DFT results

Within r2SCAN-D4/SMD//B3LYP-D4 with 12 explicit outer waters, the [Cu(C2H4NO2)2(H2O)2]/[Cu(C2H4NO2)2]⁻ + 2 H2O couple in water (ligand, in any protonation state: glycinate) (remark: the method's mean absolute error on like measurements is 0.30 V) is found to have a standard reduction potential E° versus the standard hydrogen electrode of -0.45 V.
the one-electron reduction of aqueous [WO2F(OH)(H2O)2] to [WOF(OH)3]⁻ and H2O was studied in ωB97M-V/C-PCM//B3LYP-D4 with no outer waters and a literature proton hydration energy (remark: the same calculation in ωB97M-V/SMD missed its lab check), where its standard reduction potential E° versus the standard hydrogen electrode equals -0.40 V.
the aqueous half-reaction [Ni(HO2)(H2O2)(O2)(H2O)3] + e⁻ ⇌ [Ni(HO2)3(H2O)3]⁻ (ligand, in any protonation state: peroxide) was studied in PBE0-D3(BJ)/SMD//B3LYP-D4 with 12 explicit outer waters (remark: the method's mean absolute error on like measurements is 0.19 V; a ligand is largely a radical, so the oxidation state is only formal), where its standard reduction potential E° versus the standard hydrogen electrode equals 0.53 V.
Within r2SCAN-D4/SMD//B3LYP-D4 with no outer waters, the coupled transfer of 2 e⁻ and 2 H⁺ to the [GeF2(OH)3]⁻ anion in water to form [GeF2(OH)]⁻ plus 2 H2O (remark: the same calculation in ωB97M-V/SMD missed its lab check; the method's mean absolute error on like measurements is 0.26 V) is found to have a standard reduction potential E° versus the standard hydrogen electrode of -0.26 V.
Within PBE0-D3(BJ)/SMD//B3LYP-D4 with 12 explicit outer waters, the aqueous half-reaction [Cu(NH3)2(H2O)4]³⁺ + e⁻ ⇌ [Cu(NH3)2(H2O)4]²⁺ (remark: the method's mean absolute error on like measurements is 0.19 V) is found to have a standard reduction potential E° versus the standard hydrogen electrode of 2.46 V.
the aqueous half-reaction [V(NH3)(H2O)5]³⁺ + e⁻ ⇌ [V(NH3)(H2O)5]²⁺ was studied in PBE0-D3(BJ)/SMD//B3LYP-D4 with 12 explicit outer waters (remark: the method's mean absolute error on like measurements is 0.19 V), where its standard reduction potential E° versus the standard hydrogen electrode equals -0.08 V.
Within r2SCAN-D4/SMD//B3LYP-D4 with no outer waters, the aqueous [WOCl2(OH)2(H2O)]⁻,H⁺/[WCl2(OH)3(H2O)]⁻ couple (one e⁻) (remark: the same calculation in ωB97M-V/SMD missed its lab check; the method's mean absolute error on like measurements is 0.26 V) is found to have a standard reduction potential E° versus the standard hydrogen electrode of -0.90 V.
Within PBE0-D3(BJ)/SMD//B3LYP-D4 with 12 explicit outer waters, the aqueous half-reaction [VOF(OH)(H2O)3] + e⁻ ⇌ [VF(OH)3(H2O)2]⁻ (remark: the method's mean absolute error on like measurements is 0.19 V; a structure keeps a stray imaginary mode) is found to have a standard reduction potential E° versus the standard hydrogen electrode of 0.02 V.